{"formula": "TiAl2", "sg": "I41/amd", "case": "Hg substituting for Al (next to 6 Al and 6 Ti), 1 in 16", "xc": "HISS", "DOS near EF (about ±0.4 eV) [states/eV per atom]": 0.299}
{"formula": "AlPt2TiSr", "sg": "I-4m2", "xc": "r²SCAN+SOC", "DOS near EF (about ±0.4 eV) [states/eV per atom]": 0.823}
{"formula": "Mg2YPt9", "sg": "P4/mmm", "case": "Sn substituting for Mg, 1 in 4", "xc": "TM", "DOS near EF (about ±0.4 eV) [states/eV per atom]": 0.692}
{"formula": "PtSeTe", "sg": "C2/m", "case": "Sb_{Se} (site 2 of 2), 1/12 substitution", "xc": "HSE06+D3(BJ)", "DOS near EF (about ±0.4 eV) [states/eV per atom]": 0.221}
{"formula": "WB (tungsten monoboride)", "sg": "C2/c", "xc": "LDA", "DOS near EF (about ±0.4 eV) [states/eV per atom]": 0.379}
{"formula": "In3Ca2", "sg": "Fdd2", "case": "Pb_{In} (site 1 of 2), 1/18 substitution", "xc": "r²SCAN+SOC", "DOS near EF (about ±0.4 eV) [states/eV per atom]": 0.403}
{"formula": "AlWNb2C2", "sg": "P3m1", "xc": "vdW-DF-C09", "DOS near EF (about ±0.4 eV) [states/eV per atom]": 0.419}
{"formula": "CoFe7", "sg": "Pmmm", "case": "Al_{Co}, 1/4 substitution", "xc": "r2SCAN", "DOS near EF (about ±0.4 eV) [states/eV per atom]": 0.578, "spin polarization P close to the Fermi level [%]": -36.57, "M_tot per cell [μ_B]": 76.44, "largest on-site spin moment [μ_B]": 2.679}